Relaxed structures from a DFT study of interstitial B at the C core of the basal 90° Shockley partial in SiC (P63mc)

They can include metastable forms and reference structures, such as a clean host or a free molecule. Learned potentials proposed many of the starting structures, and made any amorphous part.

The defect in the dipole's cell (BC448Si448, charge -1), relaxed in r2SCAN:
897
Lattice="19.5304 -20.1947 -1.4829 17.7455 20.1947 1.5496 0 0 12.3107" pbc="T T T"
C 19.085 -17.972 -0.01
Si 20.887 -17.352 -0.002
C 20.978 -15.455 0.012
C 15.685 -15.422 -0.005
Si 17.46 -14.802 0.005
Si 22.774 -14.836 0.02
C 17.497 -12.907 0.021
C 22.814 -12.927 0.036
Si 15.736 -12.273 0.018
Si 21.042 -12.292 0.032
C 10.428 -10.402 0.021
C 15.736 -10.393 0.031
C 21.053 -10.395 0.044
Si 13.963 -9.771 0.028
Si 19.274 -9.763 0.041
C 8.648 -7.931 0.009
C 13.944 -7.893 0.04
Si 10.416 -7.322 0.027
Si 15.701 -7.256 0.049
C 10.41 -5.464 0.038
C 31.801 -5.321 0.033
Si 6.902 -4.851 -0.01
Si 28.175 -4.58 0.038
C 6.928 -3.002 -0.028
C 33.716 -2.814 0.006
C 28.165 -2.604 0.004
Si 5.231 -2.269 -0.047
Si 31.952 -2.151 -0.014
Si 26.387 -12.329 0.051
C 26.398 -10.407 0.056
Si 24.619 -9.757 0.054
C 19.254 -7.866 0.054
C 24.616 -7.838 0.065
C 29.968 -7.832 0.054
Si 21.026 -7.235 0.062
Si 26.398 -7.185 0.067
C 15.655 -5.374 0.065
C 20.975 -5.342 0.079
C 26.382 -5.262 0.08
Si 12.157 -4.815 0.054
Si 17.403 -4.728 0.074
Si 22.744 -4.696 0.09
C 12.135 -2.945 0.074
C 17.299 -2.836 0.092
C 22.632 -2.801 0.118
Si 10.388 -2.407 0.063
Si 15.505 -2.219 0.091
Si 20.808 -2.188 0.107
Si 26.228 -2.077 0.13
C 10.296 -0.544 0.113
C 15.3 -0.334 0.113
C 20.596 -0.304 0.125
Si 13.477 0.275 0.131
Si 18.794 0.323 0.107
Si 24.056 0.371 0.189
C 25.846 -0.22 0.298
C 7.868 -0.512 1.242
C 29.609 -0.194 1.307
Si 31.397 0.388 1.433
Si 18.234 -17.333 1.53
C 18.323 -15.441 1.544
Si 14.83 -14.772 1.536
Si 7.766 -7.331 1.546
C 7.773 -5.476 1.534
C 4.375 -2.888 1.508
C 30.986 -2.761 1.537
Si 7.797 -2.368 1.478
Si 2.653 -2.221 1.5
Si 34.645 -2.187 1.543
Si 29.201 -2.052 1.504
C 2.792 -0.325 1.496
C 34.845 -0.293 1.509
Si 4.574 0.291 1.496
Si 36.644 0.33 1.532
C 4.884 2.181 1.492
C 31.578 2.277 1.506
Si 6.73 2.787 1.498
Si 33.353 2.884 1.524
Si 28.165 3.027 1.528
C 6.802 4.686 1.522
C 28.179 4.876 1.543
Si 29.948 5.459 1.543
C 12.205 9.771 1.549
Si 10.427 10.43 1.544
C 15.791 12.307 1.536
C 21.09 12.281 1.545
Si 17.575 12.93 1.536
Si 22.861 12.89 1.548
Si 12.235 12.97 1.532
C 17.625 14.82 1.521
C 22.882 14.755 1.535
Si 19.414 15.449 1.521
Si 14.086 15.482 1.513
C 19.513 17.342 1.503
Si 17.775 17.992 1.495
C 23.646 -15.472 1.564
Si 20.108 -14.816 1.553
C 14.855 -12.889 1.554
C 20.15 -12.915 1.568
C 25.485 -12.947 1.59
Si 13.09 -12.262 1.552
Si 18.383 -12.284 1.564
Si 23.71 -12.302 1.581
C 13.086 -10.395 1.564
C 18.389 -10.395 1.576
C 23.724 -10.395 1.59
Si 11.311 -9.789 1.561
Si 16.615 -9.763 1.574
Si 21.943 -9.76 1.587
Si 27.29 -9.758 1.598
C 11.299 -7.924 1.565
C 16.592 -7.874 1.586
C 21.93 -7.855 1.599
C 27.293 -7.827 1.603
Si 13.056 -7.289 1.58
Si 18.356 -7.244 1.594
Si 23.709 -7.216 1.606
Si 29.075 -7.178 1.592
C 13.026 -5.419 1.598
C 18.304 -5.357 1.611
C 23.669 -5.315 1.623
C 29.086 -5.241 1.579
Si 9.529 -4.861 1.574
Si 14.761 -4.749 1.606
Si 20.063 -4.716 1.621
Si 30.915 -4.663 1.569
Si 25.447 -4.649 1.629
C 9.532 -3.002 1.594
C 14.671 -2.858 1.628
C 19.95 -2.823 1.641
Si 12.886 -2.258 1.635
Si 18.144 -2.202 1.634
C 17.948 -0.316 1.645
Si 16.136 0.309 1.647
C 10.502 2.066 1.609
C 15.959 2.202 1.621
C 21.261 2.231 1.633
C 26.43 2.395 1.636
Si 12.308 2.755 1.609
Si 17.717 2.839 1.62
Si 22.996 2.881 1.638
C 12.24 4.661 1.584
C 17.627 4.727 1.6
C 22.929 4.766 1.607
Si 8.62 5.267 1.555
Si 14.025 5.325 1.587
Si 19.389 5.368 1.6
Si 24.669 5.44 1.595
C 8.636 7.206 1.551
C 13.994 7.234 1.571
C 19.345 7.26 1.581
C 24.647 7.31 1.578
C 29.953 7.329 1.561
Si 12.203 7.854 1.562
Si 17.563 7.88 1.575
Si 22.873 7.903 1.58
Si 28.18 7.934 1.563
C 17.55 9.77 1.559
C 22.857 9.774 1.566
Si 15.774 10.406 1.552
Si 21.087 10.4 1.561
Si 26.398 10.399 1.567
C 25.356 -2.748 1.666
Si 23.497 -2.158 1.662
C 12.618 -0.379 1.702
C 23.232 -0.278 1.713
Si 21.436 0.34 1.668
Si 10.722 0.171 1.762
Si 26.625 0.549 1.88
Si 7.338 0.212 2.839
Si 28.825 0.553 2.81
C 6.973 -2.979 3.034
Si 5.282 -2.252 3.031
C 5.492 -0.355 2.985
C 32.215 -0.263 2.988
Si 1.996 0.318 3.033
Si 34.011 0.349 3.04
C 7.643 2.106 3.009
C 2.209 2.211 3.028
C 29.005 2.4 3.046
Si 4.028 2.825 3.035
C 16.865 17.359 3.04
C 19.083 -17.969 3.071
Si 20.886 -17.346 3.085
C 20.976 -15.451 3.094
C 15.683 -15.421 3.073
Si 17.459 -14.8 3.083
Si 22.774 -14.834 3.107
C 17.497 -12.906 3.099
C 22.813 -12.926 3.118
Si 15.735 -12.272 3.096
Si 21.041 -12.291 3.111
Si 26.389 -12.327 3.135
C 10.429 -10.403 3.098
C 15.736 -10.393 3.109
C 21.053 -10.395 3.122
C 26.399 -10.405 3.136
Si 13.963 -9.772 3.106
Si 19.274 -9.762 3.119
Si 24.62 -9.756 3.132
C 8.646 -7.938 3.088
C 13.943 -7.895 3.117
C 19.254 -7.866 3.131
C 24.616 -7.837 3.143
C 29.968 -7.831 3.131
Si 10.415 -7.331 3.102
Si 15.7 -7.256 3.126
Si 21.026 -7.235 3.14
Si 26.398 -7.185 3.145
C 10.403 -5.477 3.112
C 15.653 -5.374 3.143
C 31.801 -5.321 3.111
Si 6.917 -4.844 3.064
Si 12.137 -4.805 3.135
Si 28.175 -4.58 3.116
C 33.714 -2.815 3.086
C 28.165 -2.605 3.081
Si 31.951 -2.151 3.065
C 34.192 2.24 3.063
Si 9.529 2.663 3.119
Si 30.762 2.949 3.051
C 9.525 4.608 3.106
C 14.945 4.709 3.13
C 20.287 4.741 3.143
C 25.549 4.839 3.135
C 30.809 4.822 3.077
Si 5.921 5.332 3.062
Si 11.319 5.283 3.116
Si 16.718 5.353 3.132
Si 22.039 5.388 3.141
Si 27.303 5.476 3.092
C 11.311 7.21 3.103
C 16.676 7.252 3.116
C 22.001 7.273 3.121
C 27.297 7.336 3.1
Si 9.53 7.853 3.091
Si 14.887 7.869 3.108
Si 20.224 7.887 3.118
Si 25.523 7.925 3.113
C 9.536 9.78 3.083
C 14.881 9.769 3.092
C 20.207 9.768 3.102
C 25.513 9.785 3.107
Si 13.102 10.411 3.086
Si 18.436 10.404 3.095
Si 23.739 10.397 3.104
C 13.119 12.324 3.073
C 18.448 12.297 3.079
C 23.738 12.268 3.09
Si 14.911 12.941 3.072
Si 20.224 12.917 3.081
C 14.96 14.837 3.056
C 20.265 14.801 3.067
Si 22.042 15.417 3.07
Si 16.761 15.462 3.057
C 20.976 -5.343 3.156
C 26.382 -5.262 3.158
Si 17.401 -4.728 3.151
Si 22.744 -4.696 3.167
C 12.079 -2.922 3.162
C 17.295 -2.835 3.169
C 22.633 -2.801 3.195
Si 10.303 -2.387 3.186
Si 15.5 -2.217 3.168
Si 20.809 -2.188 3.183
Si 26.228 -2.076 3.208
C 15.287 -0.331 3.188
C 20.599 -0.304 3.2
Si 13.452 0.275 3.216
Si 18.798 0.324 3.18
C 13.259 2.168 3.156
C 18.625 2.217 3.161
C 23.873 2.263 3.184
Si 15.033 2.816 3.152
Si 20.371 2.855 3.166
Si 25.573 2.977 3.173
Si 24.057 0.371 3.266
C 9.885 -0.562 3.437
C 25.847 -0.22 3.376
C 8.267 -0.547 4.205
C 29.607 -0.194 4.385
Si 7.877 -2.376 4.54
Si 4.701 0.287 4.544
Si 31.395 0.388 4.511
Si 18.23 -17.331 4.607
C 23.656 -15.481 4.644
C 18.32 -15.439 4.622
Si 14.83 -14.772 4.614
Si 20.105 -14.813 4.632
C 14.855 -12.889 4.632
C 20.148 -12.914 4.646
Si 13.09 -12.263 4.63
Si 18.382 -12.283 4.642
C 13.086 -10.396 4.642
Si 11.312 -9.791 4.638
C 11.299 -7.928 4.643
Si 7.763 -7.336 4.623
C 7.773 -5.483 4.611
Si 30.914 -4.663 4.647
C 4.405 -2.879 4.575
C 30.984 -2.761 4.615
Si 2.68 -2.217 4.573
Si 34.644 -2.187 4.622
Si 29.2 -2.052 4.582
C 2.873 -0.321 4.553
C 34.842 -0.292 4.588
Si 36.64 0.332 4.614
C 4.917 2.181 4.564
C 31.577 2.278 4.584
Si 6.765 2.761 4.564
Si 33.351 2.884 4.602
Si 28.165 3.027 4.605
C 6.817 4.671 4.596
C 28.179 4.876 4.621
Si 8.628 5.274 4.635
Si 29.948 5.459 4.621
C 8.638 7.21 4.63
C 13.996 7.238 4.649
C 29.954 7.328 4.638
Si 12.206 7.859 4.639
Si 28.181 7.934 4.64
C 12.206 9.773 4.626
C 17.55 9.771 4.636
C 22.857 9.772 4.644
Si 10.427 10.431 4.621
Si 15.774 10.406 4.629
Si 21.088 10.401 4.638
Si 26.397 10.395 4.645
C 15.791 12.307 4.613
C 21.093 12.284 4.622
Si 17.575 12.93 4.615
Si 22.865 12.892 4.626
Si 12.235 12.97 4.609
C 17.625 14.82 4.601
C 22.893 14.763 4.612
Si 19.413 15.448 4.604
Si 14.085 15.482 4.591
C 19.512 17.341 4.592
Si 17.773 17.992 4.581
C 17.943 19.888 4.566
C 25.491 -12.962 4.671
Si 23.715 -12.307 4.66
C 18.388 -10.394 4.654
C 23.727 -10.398 4.668
Si 16.614 -9.763 4.651
Si 21.945 -9.761 4.665
Si 27.29 -9.755 4.676
C 16.592 -7.874 4.663
C 21.931 -7.856 4.677
C 27.293 -7.825 4.681
Si 13.054 -7.288 4.656
Si 18.356 -7.244 4.671
Si 23.709 -7.216 4.684
Si 29.075 -7.177 4.669
C 13.023 -5.417 4.67
C 18.305 -5.357 4.687
C 23.669 -5.315 4.701
C 29.086 -5.241 4.657
Si 9.537 -4.9 4.664
Si 14.758 -4.749 4.682
Si 20.063 -4.716 4.697
Si 25.447 -4.649 4.707
C 9.555 -3.073 4.707
C 14.666 -2.857 4.701
C 19.952 -2.823 4.717
C 25.357 -2.748 4.743
Si 12.877 -2.257 4.71
Si 18.147 -2.201 4.708
Si 23.497 -2.158 4.739
C 17.958 -0.315 4.714
Si 16.152 0.311 4.709
Si 21.437 0.34 4.744
C 10.52 2.082 4.687
C 15.964 2.204 4.69
C 21.262 2.232 4.711
C 26.43 2.395 4.714
Si 12.317 2.765 4.685
Si 17.72 2.841 4.693
Si 22.996 2.881 4.716
C 12.246 4.669 4.661
C 17.629 4.729 4.675
C 22.929 4.766 4.685
Si 14.029 5.33 4.664
Si 19.39 5.369 4.677
Si 24.669 5.44 4.673
C 19.346 7.261 4.659
C 24.647 7.31 4.656
Si 17.563 7.881 4.652
Si 22.873 7.902 4.657
C 12.602 -0.375 4.771
C 23.233 -0.278 4.79
Si 10.708 0.18 4.886
Si 26.624 0.549 4.959
Si 7.499 0.209 5.908
Si 28.824 0.553 5.889
C 5.611 -0.362 6.034
C 19.085 -17.97 6.143
Si 6.93 -4.833 6.14
C 7.006 -2.961 6.101
Si 5.317 -2.25 6.101
Si 31.949 -2.151 6.142
C 32.212 -0.262 6.065
Si 2.034 0.316 6.09
Si 34.007 0.35 6.117
C 7.702 2.099 6.079
C 2.228 2.211 6.101
C 34.189 2.241 6.141
C 29.004 2.4 6.124
Si 4.06 2.81 6.117
Si 30.762 2.949 6.129
Si 5.938 5.304 6.147
Si 14.912 12.942 6.149
C 14.96 14.837 6.134
C 20.274 14.804 6.144
Si 22.055 15.425 6.146
Si 16.761 15.462 6.136
C 16.863 17.358 6.12
Si 20.89 -17.349 6.152
C 20.976 -15.452 6.167
C 15.683 -15.421 6.151
Si 17.458 -14.8 6.161
Si 22.774 -14.837 6.179
C 17.496 -12.906 6.177
C 22.812 -12.928 6.193
Si 15.735 -12.272 6.174
Si 21.041 -12.292 6.188
Si 26.391 -12.326 6.21
C 10.429 -10.402 6.177
C 15.735 -10.393 6.186
C 21.053 -10.395 6.2
C 26.4 -10.405 6.212
Si 13.963 -9.771 6.184
Si 19.274 -9.763 6.196
Si 24.62 -9.756 6.21
C 8.646 -7.937 6.168
C 13.942 -7.893 6.195
C 19.254 -7.866 6.209
C 24.616 -7.837 6.221
C 29.968 -7.83 6.209
Si 10.419 -7.34 6.186
Si 15.7 -7.256 6.203
Si 21.027 -7.235 6.217
Si 26.398 -7.184 6.223
C 10.413 -5.494 6.2
C 15.654 -5.374 6.218
C 20.976 -5.343 6.233
C 26.382 -5.261 6.236
C 31.801 -5.321 6.189
Si 12.145 -4.812 6.215
Si 17.403 -4.729 6.227
Si 22.744 -4.696 6.244
Si 28.175 -4.58 6.194
C 12.103 -2.935 6.243
C 17.301 -2.837 6.243
C 33.712 -2.815 6.163
C 28.164 -2.604 6.16
Si 15.508 -2.218 6.238
C 15.321 -0.331 6.244
C 13.285 2.177 6.221
C 18.624 2.217 6.237
Si 9.572 2.691 6.195
Si 15.048 2.824 6.223
Si 20.371 2.855 6.243
C 9.54 4.625 6.184
C 14.955 4.716 6.206
C 20.287 4.741 6.221
C 25.549 4.839 6.213
C 30.809 4.822 6.155
Si 11.332 5.296 6.194
Si 16.724 5.358 6.209
Si 22.039 5.388 6.219
Si 27.303 5.476 6.17
C 11.316 7.22 6.181
C 16.679 7.255 6.193
C 22.002 7.273 6.199
C 27.297 7.337 6.178
Si 9.532 7.857 6.169
Si 14.891 7.874 6.184
Si 20.225 7.888 6.195
Si 25.523 7.924 6.191
C 9.537 9.782 6.161
C 14.882 9.772 6.169
C 20.208 9.77 6.18
C 25.513 9.784 6.186
Si 13.103 10.414 6.163
Si 18.437 10.405 6.173
Si 23.738 10.395 6.181
C 13.12 12.325 6.15
C 18.451 12.298 6.156
C 23.737 12.265 6.167
Si 20.228 12.92 6.159
C 22.633 -2.802 6.272
Si 10.338 -2.404 6.269
Si 20.81 -2.188 6.259
Si 26.228 -2.077 6.286
C 20.601 -0.304 6.276
Si 13.51 0.283 6.254
Si 18.801 0.324 6.254
Si 24.055 0.371 6.344
C 23.873 2.263 6.262
Si 25.573 2.977 6.251
C 9.966 -0.576 6.525
C 25.846 -0.22 6.454
C 8.421 -0.551 7.279
C 29.607 -0.194 7.464
C 4.415 -2.887 7.637
Si 7.897 -2.353 7.621
Si 2.694 -2.213 7.638
C 2.892 -0.323 7.6
Si 4.775 0.259 7.638
Si 31.394 0.388 7.59
C 4.959 2.162 7.644
C 17.963 19.889 7.629
Si 18.233 -17.334 7.681
C 23.655 -15.482 7.71
C 18.321 -15.441 7.698
Si 14.83 -14.772 7.692
Si 20.106 -14.816 7.707
C 25.49 -12.959 7.74
C 14.855 -12.889 7.71
C 20.148 -12.915 7.723
Si 13.091 -12.263 7.708
Si 18.382 -12.284 7.719
Si 23.714 -12.307 7.734
C 13.087 -10.397 7.72
C 18.389 -10.395 7.732
C 23.726 -10.397 7.745
Si 11.313 -9.792 7.719
Si 16.615 -9.763 7.728
Si 21.944 -9.761 7.742
C 11.302 -7.93 7.726
C 16.592 -7.875 7.74
Si 7.764 -7.328 7.702
Si 13.056 -7.287 7.736
Si 18.357 -7.245 7.749
Si 29.075 -7.177 7.747
C 7.776 -5.473 7.692
C 29.086 -5.241 7.735
Si 9.543 -4.896 7.743
Si 30.914 -4.663 7.725
C 30.984 -2.761 7.693
Si 34.646 -2.187 7.695
Si 29.199 -2.052 7.66
C 34.845 -0.292 7.658
Si 36.646 0.331 7.678
C 10.584 2.111 7.742
C 31.576 2.278 7.662
Si 6.83 2.686 7.666
Si 33.35 2.885 7.68
Si 28.165 3.027 7.683
C 6.841 4.633 7.684
C 12.267 4.689 7.737
C 28.179 4.876 7.699
Si 8.639 5.275 7.714
Si 14.042 5.341 7.74
Si 29.947 5.459 7.699
C 8.64 7.212 7.708
C 14.003 7.246 7.726
C 19.347 7.262 7.737
C 24.647 7.309 7.734
C 29.954 7.328 7.716
Si 12.212 7.866 7.717
Si 17.565 7.883 7.73
Si 22.873 7.903 7.736
Si 28.181 7.934 7.718
C 12.207 9.778 7.704
C 17.551 9.772 7.714
C 22.858 9.773 7.723
Si 10.428 10.432 7.699
Si 15.775 10.407 7.707
Si 21.089 10.402 7.716
Si 26.397 10.395 7.724
C 15.793 12.308 7.691
C 21.097 12.286 7.7
Si 17.577 12.931 7.692
Si 22.869 12.896 7.702
Si 12.235 12.97 7.687
C 17.628 14.82 7.677
C 22.903 14.767 7.686
Si 14.084 15.482 7.669
Si 19.419 15.451 7.679
C 19.522 17.343 7.66
Si 17.783 17.994 7.652
Si 27.291 -9.756 7.753
C 21.931 -7.856 7.755
C 27.294 -7.825 7.759
Si 23.709 -7.216 7.762
C 13.027 -5.416 7.753
C 18.306 -5.358 7.764
C 23.669 -5.315 7.779
Si 14.765 -4.751 7.76
Si 20.064 -4.717 7.774
Si 25.447 -4.649 7.785
C 9.565 -3.075 7.781
C 14.685 -2.862 7.778
C 19.954 -2.823 7.794
C 25.356 -2.748 7.821
Si 12.908 -2.256 7.779
Si 18.151 -2.202 7.783
Si 23.496 -2.158 7.817
C 12.733 -0.368 7.797
C 17.964 -0.316 7.79
Si 16.163 0.312 7.782
Si 21.434 0.34 7.823
C 15.965 2.206 7.769
C 21.26 2.231 7.789
C 26.43 2.395 7.792
Si 12.354 2.791 7.752
Si 17.722 2.842 7.772
Si 22.995 2.881 7.794
C 17.63 4.73 7.753
C 22.928 4.766 7.763
Si 19.391 5.37 7.755
Si 24.669 5.44 7.751
C 23.23 -0.279 7.869
Si 10.929 0.212 7.863
Si 26.623 0.549 8.037
Si 28.824 0.553 8.967
C 32.216 -0.263 9.142
Si 2.021 0.309 9.136
C 19.087 -17.973 9.218
Si 20.891 -17.355 9.223
C 20.978 -15.457 9.243
C 15.684 -15.422 9.229
Si 17.459 -14.802 9.238
Si 22.775 -14.839 9.249
C 8.648 -7.934 9.244
Si 6.932 -4.809 9.219
C 7.006 -2.923 9.188
C 33.714 -2.814 9.239
C 28.164 -2.604 9.238
Si 5.29 -2.225 9.18
Si 31.951 -2.151 9.219
C 5.481 -0.414 9.153
Si 8.285 0.154 9.184
Si 34.012 0.349 9.192
C 7.839 2.065 9.198
C 2.225 2.206 9.165
C 34.191 2.24 9.217
C 29.004 2.4 9.202
Si 4.056 2.807 9.168
Si 30.762 2.948 9.207
C 30.809 4.822 9.233
Si 5.936 5.309 9.205
Si 27.303 5.476 9.248
Si 9.535 7.856 9.247
C 9.537 9.782 9.239
C 14.883 9.773 9.249
Si 13.103 10.414 9.242
C 13.12 12.325 9.229
C 18.452 12.298 9.234
C 23.738 12.269 9.246
Si 14.912 12.942 9.227
Si 20.229 12.921 9.236
C 14.96 14.837 9.211
C 20.277 14.803 9.219
Si 22.059 15.429 9.218
Si 16.762 15.462 9.211
C 16.865 17.358 9.19
C 17.497 -12.907 9.255
C 22.813 -12.929 9.268
Si 15.736 -12.273 9.251
Si 21.042 -12.293 9.265
Si 26.39 -12.328 9.283
C 10.429 -10.402 9.256
C 15.736 -10.394 9.264
C 21.053 -10.395 9.277
C 26.399 -10.406 9.288
Si 13.964 -9.772 9.261
Si 19.274 -9.763 9.274
Si 24.62 -9.757 9.287
C 13.945 -7.896 9.272
C 19.254 -7.866 9.287
C 24.616 -7.838 9.298
C 29.968 -7.831 9.287
Si 10.42 -7.334 9.266
Si 15.702 -7.258 9.281
Si 21.026 -7.235 9.295
Si 26.398 -7.184 9.301
C 10.414 -5.486 9.281
C 15.659 -5.376 9.295
C 20.976 -5.343 9.312
C 26.382 -5.261 9.313
C 31.801 -5.321 9.267
Si 12.142 -4.797 9.289
Si 17.407 -4.729 9.305
Si 22.744 -4.696 9.323
Si 28.175 -4.58 9.272
C 12.097 -2.912 9.313
C 17.309 -2.838 9.321
Si 10.33 -2.323 9.307
Si 15.521 -2.219 9.315
Si 20.808 -2.188 9.338
C 15.344 -0.332 9.324
Si 13.547 0.286 9.329
Si 18.795 0.323 9.337
C 13.286 2.18 9.306
C 18.621 2.216 9.318
C 23.872 2.263 9.34
Si 9.636 2.727 9.269
Si 15.05 2.826 9.306
Si 20.369 2.854 9.322
Si 25.572 2.977 9.328
C 9.568 4.647 9.259
C 14.956 4.718 9.286
C 20.286 4.741 9.299
C 25.549 4.839 9.291
Si 11.347 5.31 9.27
Si 16.725 5.358 9.288
Si 22.038 5.388 9.297
C 11.323 7.228 9.257
C 16.68 7.255 9.271
C 22.001 7.273 9.278
C 27.297 7.337 9.256
Si 14.892 7.876 9.264
Si 20.225 7.889 9.274
Si 25.522 7.925 9.269
C 20.208 9.771 9.258
C 25.512 9.785 9.264
Si 18.437 10.405 9.251
Si 23.739 10.398 9.259
C 22.632 -2.802 9.351
Si 26.227 -2.077 9.364
C 10.155 -0.441 9.365
C 20.597 -0.304 9.357
Si 24.054 0.371 9.422
C 25.845 -0.22 9.532
C 29.609 -0.194 10.541
Si 4.623 0.259 10.611
C 4.385 -2.897 10.72
Si 2.666 -2.218 10.712
Si 29.2 -2.052 10.738
C 2.803 -0.327 10.683
C 34.848 -0.293 10.736
Si 31.397 0.388 10.667
C 4.923 2.162 10.698
C 31.577 2.277 10.739
Si 6.793 2.726 10.693
C 6.826 4.653 10.734
Si 14.086 15.482 10.746
C 19.52 17.34 10.726
Si 17.782 17.992 10.722
C 17.955 19.887 10.693
Si 18.235 -17.336 10.759
C 23.651 -15.481 10.787
C 18.323 -15.442 10.775
Si 14.83 -14.772 10.77
Si 20.108 -14.818 10.784
C 25.488 -12.957 10.815
C 14.855 -12.889 10.787
C 20.15 -12.917 10.8
Si 13.091 -12.263 10.786
Si 18.383 -12.285 10.796
Si 23.713 -12.306 10.81
C 13.087 -10.396 10.797
C 18.389 -10.395 10.809
C 23.726 -10.397 10.822
Si 11.312 -9.79 10.797
Si 16.615 -9.763 10.807
Si 21.944 -9.761 10.819
Si 27.29 -9.757 10.83
C 11.302 -7.927 10.804
C 16.593 -7.874 10.819
C 21.93 -7.856 10.832
C 27.293 -7.826 10.836
Si 7.766 -7.323 10.777
Si 13.058 -7.288 10.81
Si 18.357 -7.244 10.827
Si 23.708 -7.216 10.839
Si 29.075 -7.177 10.825
C 7.775 -5.465 10.769
C 13.031 -5.418 10.822
C 18.305 -5.357 10.844
C 29.086 -5.241 10.813
Si 9.535 -4.86 10.804
Si 14.768 -4.751 10.835
Si 30.915 -4.663 10.802
C 9.539 -3.01 10.834
C 30.985 -2.761 10.771
Si 7.804 -2.363 10.782
Si 12.919 -2.256 10.847
Si 34.647 -2.187 10.772
Si 36.65 0.329 10.754
C 10.569 2.099 10.842
Si 12.344 2.784 10.846
Si 33.352 2.884 10.757
Si 28.165 3.027 10.761
C 12.261 4.682 10.817
C 17.628 4.729 10.833
C 22.928 4.766 10.84
C 28.179 4.876 10.776
Si 8.633 5.27 10.783
Si 14.038 5.337 10.822
Si 19.39 5.369 10.834
Si 24.669 5.44 10.829
Si 29.947 5.459 10.777
C 8.639 7.208 10.784
C 14.001 7.243 10.805
C 19.346 7.261 10.814
C 24.647 7.31 10.812
C 29.954 7.328 10.794
Si 12.209 7.861 10.798
Si 17.564 7.882 10.809
Si 22.873 7.903 10.813
Si 28.181 7.934 10.796
C 12.207 9.775 10.784
C 17.55 9.771 10.792
C 22.858 9.774 10.8
Si 10.428 10.431 10.778
Si 15.775 10.407 10.786
Si 21.09 10.404 10.794
Si 26.397 10.398 10.802
C 15.792 12.307 10.769
C 21.098 12.289 10.778
Si 17.576 12.93 10.769
Si 22.871 12.904 10.78
Si 12.235 12.97 10.765
C 17.627 14.82 10.753
C 22.905 14.778 10.765
Si 19.418 15.449 10.751
C 23.669 -5.315 10.857
Si 20.063 -4.716 10.854
Si 25.447 -4.649 10.863
C 14.692 -2.862 10.851
C 19.952 -2.823 10.874
C 25.356 -2.748 10.899
Si 18.148 -2.203 10.866
Si 23.496 -2.158 10.895
C 7.943 -0.522 10.932
C 12.745 -0.368 10.865
C 17.955 -0.317 10.878
C 23.23 -0.279 10.947
Si 10.941 0.205 10.867
Si 16.148 0.309 10.876
Si 21.433 0.339 10.902
C 15.96 2.203 10.854
C 21.26 2.231 10.867
C 26.43 2.395 10.87
Si 17.718 2.839 10.853
Si 22.995 2.881 10.872
Si 26.624 0.549 11.114
Si 28.826 0.553 12.044
C 5.239 -0.371 12.233
C 32.218 -0.263 12.22
Si 2.002 0.311 12.235
Si 6.928 0.274 12.193
C 2.217 2.204 12.248
Si 4.041 2.81 12.242
B 8.824 -0.466 12.277
Si 34.015 0.348 12.27
C 7.58 2.108 12.276
C 34.193 2.239 12.295
C 29.005 2.4 12.279
Si 9.532 2.641 12.346
Si 30.763 2.948 12.285
C 9.52 4.595 12.336
C 30.809 4.822 12.311
Si 5.929 5.315 12.277
Si 11.32 5.279 12.348
Si 27.302 5.476 12.326
C 11.31 7.209 12.335
C 16.677 7.252 12.349
C 27.297 7.337 12.334
Si 9.53 7.853 12.324
Si 14.889 7.872 12.343
Si 25.522 7.925 12.347
C 9.536 9.78 12.317
C 14.882 9.77 12.327
C 20.207 9.77 12.334
C 25.513 9.786 12.341
Si 13.103 10.413 12.321
Si 18.436 10.404 12.328
Si 23.739 10.399 12.336
C 13.12 12.325 12.307
C 18.449 12.297 12.312
C 23.739 12.272 12.323
Si 14.912 12.942 12.305
Si 20.225 12.919 12.313
C 14.961 14.837 12.288
C 20.267 14.8 12.297
Si 22.046 15.421 12.297
Si 16.762 15.462 12.288
C 16.868 17.359 12.267
C 13.27 2.169 12.396
C 18.622 2.216 12.397
C 23.873 2.263 12.417
Si 15.039 2.817 12.39
Si 20.369 2.854 12.401
Si 25.573 2.977 12.406
C 14.95 4.71 12.366
C 20.286 4.741 12.377
C 25.549 4.839 12.368
Si 16.721 5.354 12.367
Si 22.038 5.388 12.375
C 22.001 7.273 12.355
Si 20.224 7.888 12.351
C 17.944 19.887 13.786
